Simulation summary

crystal  symmetry  case  theory  result
TlVO3·H2O  P2_1  -  r2SCAN  atomic volume 14.2 Å^3/atom
CaMg2Pd  Cmcm  -  r2SCAN  density 3.51 g/cm³; E_hull (compound itself excluded from the hull) -9 meV per atom; E_coh per atom 2.88 eV/atom; total DOS at the Fermi energy 0.56 per eV per atom
Li-doped ZnTe (10^15.87 cm⁻³) grown at 1000 °C with an anion share of 0.95  -  -  VASP (PBEsol)  log10 of the free hole concentration p in cm⁻³ 19.44; acceptor ionisation energy 0.0447 eV; thermodynamic supersaturation -1.45 eV
pyrite-type PtBi2  -  -  r2SCAN+rVV10  enthalpy of formation -0.27 eV/atom
Tm5Pd2Cd  I4/mcm  -  r2SCAN  density 9.93 g/cm³; E_hull (compound itself excluded from the hull) 34 meV per atom; total DOS at the Fermi energy 0.92 per eV per atom
LiCaPtSb  F-43m  (331) surface  r2SCAN  specific surface energy 0.52 J/m2
MgIn2O2Cl4  C2/m  gap: HSE06, wavelength: 589, thickness: 500  r2SCAN  calculated Kane energy parameter of the lowest vertical band-to-band transition 0.42 eV
HgZnPo2O6  R3  -  HSE06  calculated energy gap 3.45 eV